First-principles data

formula & space group & method & theoretical band gap [eV] \\
\hline
MnSnS2 & Pmn21 & r²SCAN+rVV10 & 0.94 \\
Mn3P2 & C2/m & r²SCAN+rVV10 & 0.00 \\
Rh4GeTe3 & Cmcm & r2SCAN & 0.00 \\
ordered Sc0.5In0.5N & P-4m2 & r2SCAN & 1.62 \\
PbHgPd2 & Fm-3m & HSE06 & 0.00 \\
ZnCaS2 & P3m1 & HSE06 & 2.86 \\
CaAgTe2 & P21/c & r2SCAN & 0.31 \\
ScBiO2 & Pmmn & r²SCAN+rVV10 & 0.00 \\
Al2Be3B3P3O18 & P-62c & HSE06 & 7.75 \\
Sc2SrSiO6 & P-1 & r2SCAN & 4.42 \\
Be2Ni & I4/mmm & r2SCAN & 0.00 \\
ZrCaP2 & R-3m & HSE06 & 0.00 \\
Zr2SrO5 & P-3 & r2SCAN & 3.27 \\
Zn2La2BN3 & C2/m & r2SCAN & 0.00 \\
Zr3AlN5 & P2_1/c & r²SCAN+rVV10 & 2.08 \\
RuCu3O4 & Pnnm & r2SCAN & 0.00 \\
KSbSeS & P2_1/m & HSE06 & 0.60 \\
GaBAs2 & I-42d & HSE06 & 1.48 \\
YAg3PdO4 & Cmce & HSE06 & 1.41 \\
Zr3Ba2S8 & C2/m & r²SCAN+rVV10 & 1.81 \\
Sr3Al2P4 & C2/c & r2SCAN & 1.63 \\
Hf2NiSrO6 & P2_1 & r²SCAN+U & 3.91 \\
In2PbTe4 & P4/nbm & HSE06 & 0.76 \\
NbO2I & Pnma & DD-r²SCANH with spin-orbit coupling & 2.06 \\
NbMnCaN3 & Cc & HSE06 & 2.41 \\
IrCo6 & P-3m1 & r2SCAN & 0.00 \\
CrMnBaO6 & P1 & r²SCAN+U & 1.73 \\
BeCu3O4 & P4_2/mmc & r²SCANh & 1.71 \\
Re2MoNaO6 & P-1 & r2SCAN & 1.44 \\
Cs3GeTeS3 & C2/m & HSE06 & 1.48 \\
TiSr2GeO6 & I4_1/amd & HSE06 & 3.98 \\
Cu3Zn3In & P4/nmm & r2SCAN & 0.00 \\